Simulation summary

Compound  Case  Theory  Remark  Initial-state O 1s binding-energy shift (relative to its element's mean in the defect-free film) [eV]  Initial-state O 1s binding-energy shift (relative to the same atom without the defect) [eV]
low-density amorphous structure of InGaZnO<sub>4</sub> at 4.75 grams per cubic centimetre  O atom (bonded to 2 In, 1 Ga and 1 Zn; 2.91 Å from the defect) at an O vacancy (charge 0; the missing O was bonded to 3 In and 1 Ga; nearest metals In at 1.6 Å, In at 2.2 Å, In at 2.5 Å, Ga at 2.6 Å and Zn at 3.4 Å)  DFT-r2SCAN  not checked against measurements; a learned potential made the glass; with the core hole its sign may differ  0.25  0.29